{"compound": "star-C4 adsorbed on Si-terminated tetragonal MoSi2(112)", "system": "star-C4: three bare carbon atoms around a fourth", "method": "rev-vdW-DF2", "remark": "this method missed its lab check; the surface itself rearranges", "E_form using CH4 gas and H2 gas as references [eV]": 7.68}
{"compound": "CCCC adsorbed on the Si-terminated CoSi2(111) surface", "method": "rev-vdW-DF2", "remark": "this method missed its lab check; the surface itself rearranges", "E_form using CH4 gas and H2 gas as references [eV]": 7.87}
{"compound": "cyclo-CH2CH2CH2CHCHCH adsorbed on Cu(111)", "method": "RPBE//rev-vdW-DF2", "remark": "the same calculation in rev-vdW-DF2 missed its lab check", "E_form using CH4 gas and H2 gas as references [eV]": 7.47}
{"compound": "CCH2CHC/Ru(0001)", "method": "r2SCAN+rVV10//rev-vdW-DF2", "remark": "the same calculation in rev-vdW-DF2 missed its lab check", "E_form using CH4 gas and H2 gas as references [eV]": 3.55}
{"compound": "CH3CHC adspecies on the Si termination of C54 TiSi2(111)", "method": "r2SCAN+rVV10//rev-vdW-DF2", "remark": "the same calculation in rev-vdW-DF2 missed its lab check", "E_form using CH4 gas and H2 gas as references [eV]": 3.16}
{"compound": "interstitial F in amorphous Ga-Zn-O with an Ga/Zn atomic ratio of 2/1", "system": "at a site where it rests at charge -1 as a fluoride ion, with F bonded to Ga at 1.93 Å, Ga at 1.99 Å, Fermi level at the conduction band minimum, against ½F2", "method": "HSE06 (relaxed in HSE06)", "remark": "a learned potential made the glass; not checked against measurements; one site in one model", "formation energy at charge -1 [eV]": -3.48}
{"compound": "PH adsorbed on the Si-terminated Mo5Si3(110) surface", "method": "optB88-vdW//rev-vdW-DF2", "remark": "the same calculation in rev-vdW-DF2 missed its lab check; some starts fell apart, so it may be short-lived", "E_form using PH3 gas and H2 gas as references [eV]": -1.15}
{"compound": "Ir(cod) adsorbed on Al/Ir-terminated IrAl(110)", "system": "cod: 1,5-cyclooctadiene", "method": "r2SCAN+rVV10//rev-vdW-DF2", "remark": "the same calculation in rev-vdW-DF2 missed its lab check", "formation energy with Ir(s), CH4(g) and H2(g) as reference states [eV]": 7.53}
{"compound": "N on O's site in amorphous In-Ga-Zn oxide (In:Ga:Zn = 5:1:6)", "system": "at an O site originally bonded to Zn at 2.02 Å, Zn at 2.03 Å, In at 2.17 Å, In at 2.19 Å, Fermi level at the conduction band minimum, against ½N2 and ½O2", "method": "DFT-r2SCAN", "remark": "a learned potential made the glass; not checked against measurements, and a related check on crystals missed; one site in one model; in a larger cell the conduction band may take its electrons", "formation energy at charge -1 [eV]": 4.56}
{"compound": "N occupying the oxygen site in a-InGaZnO4 cooled from the melt at 3 K/ps", "system": "at an O site originally bonded to Zn at 1.96 Å, Ga at 2.02 Å, In at 2.19 Å, In at 2.26 Å, Fermi level at the conduction band minimum, against ½N2 and ½O2", "method": "HISS", "remark": "a learned potential made the glass; not checked against measurements, and a related check on crystals missed; one site in one model", "formation energy at charge +1 [eV]": 6.23, "formation energy at charge -1 [eV]": 3.51}
{"compound": "CHCCH/Rh(211)", "method": "r2SCAN+rVV10//rev-vdW-DF2", "remark": "the same calculation in rev-vdW-DF2 missed its lab check; the slab's lower magnetic state isn't used", "E_form using CH4 gas and H2 gas as references [eV]": 2.93}
{"compound": "adsorbed PH2 on Al/Co-terminated CoAl(110)", "method": "RPBE//rev-vdW-DF2", "remark": "the same calculation in rev-vdW-DF2 missed its lab check", "E_form using PH3 gas and H2 gas as references [eV]": -1.53}